Computed values

titanium gallium boride (Ti₃Ga₂B₄) in P6̄m2, (0001) slab
functional: r2SCAN meta-GGA
E_vac − EF: 4.39 eV

cobalt nickel silicide (CoNiSi₂) in P2₁, (1 0 2̄) slab, NM calculation
functional: DFT (PBEsol)
E_vac − EF: 4.87 eV

PtGa₃ intermetallic in Cmcm, (1 3 0) slab
functional: r2SCAN meta-GGA
E_vac − EF: 4.42 eV

HfGaAl₂ intermetallic in I4/mmm, (1 0 1) slab
functional: r2SCAN meta-GGA
E_vac − EF: 4.51 eV

FePt₂Zn intermetallic in I4/mmm, (2 1 3) slab
functional: r2SCAN meta-GGA
E_vac − EF: 4.83 eV

Cs1 Hf2 Se1 Te3 in P2₁/m, (0 0 1) slab
functional: DFT-LDA
E_vac − EF: 1.29 eV

lanthanum cobalt boride (LaCo₂B₂) in I4/mmm, (0 0 1) slab, NM calculation
functional: r2SCAN+rVV10
E_vac − EF: 2.17 eV

In3SbS2 in Pmn21, (010) surface
functional: r2SCAN+rVV10
E_vac − EF: 3.99 eV